When one impact of a neutral 25 eV Cl atom on bare monoclinic HfO2(-111) (incident along the normal, aimed at a point 0.1 Å from the highest Hf atom, on a line that passes 1.69 Å from O at the top and 0.10 Å from Hf 0.9 Å below the top, slab at 0 K) is calculated with r²SCAN+rVV10 on r²SCAN geometries (remark: not checked against measurements; one trajectory, not a mean; too near zero to tell its sign), the E_final − E_initial (relaxed slab + outgoing species at rest vs. untouched slab + free projectile) is 0.14 eV.
We ran LDA on a rutile cell of 8 TiO2 formula units with 1 Ti replaced with Mg and 1 O atom removed (lowest-energy arrangement considered, -2% biaxial epitaxial strain, (110) film, space group Cm, ideal rutile axes ordered a ≤ b, single-domain state at 0 K with strain held fixed) (remark: the same calculation in r2SCAN+rVV10 missed its lab check; for one orientation of the dopants; the cell is polar, so this may be a frozen ferroelectric's response; r2SCAN+rVV10 missed a lab check of how strain shifts anatase's soft mode; undoped rutile TiO2 comes out much too soft) and found that its electric-field-induced polarisation at 1 MV/cm along the softer of the two film-normal directions is 6.93 μC cm⁻² and its capacitive energy density at 1 MV/cm (E ⊥ film plane, softer bias direction) is 3.66 J/cm³.
When the gas-phase dissociation PhCOOH⁻ → C7H5O2⁻ (SMILES [O]C(=O)c1ccccc1) + H (parent molecule: benzoic acid) is calculated with ωB97M-V//ωB97X-D3(BJ) (remark: not checked against measurements), the D(0 K) is 1.25 eV.
We ran CCSD(T)//PBE0-D3(BJ) on the gas-phase reaction Al(dmap)(CH3)2 → Al(CH3N(CH3)CHCH(CH3)O)(CH3) + CH4 (dmap: 1-dimethylamino-2-propoxide) (remark: the same calculation in ωB97M-V missed its lab check on main-group barriers) and found that its transition-state enthalpy relative to reactants at 298 K, one step is 265.3 kJ mol⁻¹.
When the gas-phase reaction AlMeCl2 + HF → AlFCl2 + CH4 is calculated with transition-state theory on r²SCAN-D4//PBE0-D3(BJ) (remark: not checked against measurements; the reactants first form a complex; the barrier from the reactants' complex may be much higher), the log10 of the pseudo-first-order rate constant in s⁻¹ at 100 Pa of co-reactant and 200 °C is 6.2, the log10 of the pseudo-first-order rate constant in s⁻¹ at 100 Pa of co-reactant and 300 °C is 5.6 and the log10 of the pseudo-first-order rate constant in s⁻¹ at 100 Pa of co-reactant and 400 °C is 5.2.
We ran ωB97M-V//r²SCAN+rVV10 on Cr(CO)6 bound to hydroxylated α-Al2O3(0001), areal density of bridging OH 15.3/nm² (molecular adsorption, coverage 0.73 nm⁻²) (remark: not checked against measurements) and found that its E_slab+ads − E_slab − E_ads,free is -0.47 eV.
When an In atom (bonded to 6 O at 2.07 to 2.56 Å) in a-In-Zn-O (cation ratio In:Zn = 2:1) (quenched structure 2, no defects) is calculated with HSE06 on r²SCAN geometries (remark: such values missed their lab check, which had only other elements; a learned potential made the glass), the indium-115 quadrupolar coupling C_Q is 292 MHz.
When the gas-phase dissociation TaO2Br → TaOBr + O is calculated with CCSD(T)//ωB97X-D3(BJ) (remark: not checked against measurements; a ground state's spin is unsure), the bond dissociation energy at 0 K is 7.04 eV.
We ran r2SCAN on an O atom (bonded to 1 In, 1 Ga and 2 Zn; 3.29 Å from the defect) at an O vacancy holding one H (charge -1; as H on metal; the missing O was bonded to 2 In and 2 Zn; nearest metals In at 1.3 Å, In at 1.7 Å, In at 2.8 Å, Zn at 3.8 Å and Ga at 3.8 Å) in a-In–Ga–Zn–O with cation ratio In:Ga:Zn = 3:1:2 (remark: such values missed their lab check; a learned potential made the glass; metals trap two of the electrons, and in HSE06 such forms are almost never as stable as charge +1) and found that its C_Q(¹⁷O) is 2.76 MHz and its quadrupolar asymmetry parameter ηQ is 0.76.
We ran LC-ωPBE-D3(BJ)/SMD//B3LYP-D4 with no outer waters on the aqueous equilibrium [PdCl2(H2O)2] + Cl⁻ ⇌ [PdCl3(H2O)]⁻ + H2O (remark: the same calculation in ωB97M-V/SMD missed its lab check; the method's mean absolute error on like measurements is 8.8 log units) and found that its log10 of the complex formation constant at 25 °C is 10.0.
We ran HSE06 on interstitial hydrogen near the interface between amorphous Al2O3 and the underlying amorphous InGaZn4O7 (1.7 Å deep in the amorphous InGaZn4O7 measured from interface #2, number of bonds: 1 to O for charge +1 e, 2 to Zn for charge -1 e) (remark: one site in one model; one charge is only metastable; the glass itself may hold the carrier; its depth differs with its charge; this method missed its lab check; includes rebonding) and found that its ΔQ (+1/-1) is 16.1 amu^½ Å.
When charge-compensated V-doped polar orthorhombic Hf0.5Zr0.5O2 (Pca2_1) with V on 12.5% and vacancies on 3.12% of the cation sites (cell and ions relaxed to zero stress, single Zr14Hf13V4O64 SQS cell, single-domain state, 1 along the long axis, 3 along P measured from the fluorite phase) is calculated with HSE06 (remark: not checked against measurements; the polar phase is strongly distorted), the elastic tensor component C44 is 64 GPa, the elastic tensor component C55 is 22 GPa and the elastic tensor component C66 is 58 GPa.
When the aqueous cleavage of the Si-O bond of Si(OH)3-OCH3 (a cluster model of deposited SiO2) by HF (3 added explicit waters, c(etchant) = 1 mol/L, along the associative path) is calculated with ωB97M-V/SMD//B3LYP-D4 (remark: this method missed its lab check), the electronic energy of the exit-channel complex relative to the separated-reactant asymptote is -65.8 kJ mol⁻¹.
We ran RPBE on r²SCAN+rVV10 geometries on Zn single atom + V_S(top) in free-standing 1T-ZrS2 monolayer (remark: not checked against measurements; assumes that the spin changes freely) and found that its penetration barrier from above, relative to the landing site is 2.05 eV and its through-layer migration barrier for an atom landing on the lower face, relative to its landing site is 0.93 eV.
We ran r²SCAN on r²SCAN+rVV10 geometries on an F atom (bonded to Ru of the surface) of intact adsorbed ClF3 on Ru(0001) slab with an ordered (2×2) overlayer of O adatoms in threefold hcp positions (¼ monolayer) (adsorption density 0.99 nm⁻²) (remark: partly dissociated, with a bond stretched by over 18%; at best metastable, as a reacted form is lower) and found that its Bader effective charge of fluorine in the ground state is -0.60 e, its final-state Bader charge of F, including the core-hole charge is -0.02 e and its change in adsorbate Bader electron population from the ground state to the core-hole state (overestimates electron transfer) is 0.61.
We ran HSE06 (partly with r²SCAN force constants) + T-matrix and Boltzmann transport on a Co substitutional on Ga (Co_{Ga}) in β-Ga2O3 (#12) (octahedral Ga site, neutral charge state, defect concentration 1 × 10²⁰ cm⁻³, directionally averaged) (remark: the same calculation in r2SCAN missed its lab check) and found that its κL (300 K, defect mass perturbation only) is 16.2 W/(m·K) and its lattice thermal conductivity at room temperature with defect scattering from force-constant changes only is 15.7 W/(m·K).